Zr4InGe [P4/mcc]; r2SCAN; mean Bader charge on zirconium atoms: 0.76 e; mean Bader charge on indium atoms: -1.37 e; mean Bader charge on germanium atoms: -1.68 e
SmCrS3 [Pnma]; r2SCAN; mean Bader charge on samarium atoms: 1.95 e; mean Bader charge on chromium atoms: 1.39 e; mean Bader charge on sulfur atoms: -1.12 e
Hf3NiRh2Al3 [P-62m]; r2SCAN; mean Bader charge on hafnium atoms: 1.59 e; mean Bader charge on nickel atoms: -3.06 e; mean Bader charge on rhodium atoms: -2.58 e; mean Bader charge on aluminum atoms: 1.15 e
Sr2Pt3O9 [I23]; r2SCAN; mean Bader charge on strontium atoms: 1.69 e; mean Bader charge on platinum atoms: 1.75 e; mean Bader charge on oxygen atoms: -0.96 e
Ca3Pd3TlPb2 [Amm2]; r2SCAN; mean Bader charge on calcium atoms: 1.38 e; mean Bader charge on palladium atoms: -1.02 e; mean Bader charge on thallium atoms: -0.40 e; mean Bader charge on lead atoms: -0.34 e
Fe2VCl8 [C2/m]; r2SCAN+U+rVV10; mean Bader charge on iron atoms: 1.56 e; mean Bader charge on vanadium atoms: 1.54 e; mean Bader charge on chlorine atoms: -0.58 e
Ca2MnIr2 [C2/c]; r2SCAN; mean Bader charge on calcium atoms: 1.35 e; mean Bader charge on manganese atoms: 0.44 e; mean Bader charge on iridium atoms: -1.57 e
Tb(SeO3)Cl [Pnma]; r2SCAN; mean Bader charge on terbium atoms: 2.27 e; mean Bader charge on selenium atoms: 2.14 e; mean Bader charge on chlorine atoms: -0.77 e; mean Bader charge on oxygen atoms: -1.21 e
Ba3BiI3 [Pm-3m]; r2SCAN+rVV10; mean Bader charge on barium atoms: 1.40 e; mean Bader charge on bismuth atoms: -1.82 e; mean Bader charge on iodine atoms: -0.80 e
V5NiPd4 [P4/mmm]; r2SCAN; mean Bader charge on vanadium atoms: 0.93 e; mean Bader charge on nickel atoms: -0.92 e; mean Bader charge on palladium atoms: -0.93 e
Bi2Sn2Te5 [P-3m1]; r2SCAN+rVV10; mean Bader charge on bismuth atoms: 0.75 e; mean Bader charge on tin atoms: 0.70 e; mean Bader charge on tellurium atoms: -0.58 e
Gd4Ni13C4 [Cmmm]; r2SCAN; mean Bader charge on gadolinium atoms: 1.55 e; mean Bader charge on nickel atoms: -0.18 e; mean Bader charge on carbon atoms: -0.98 e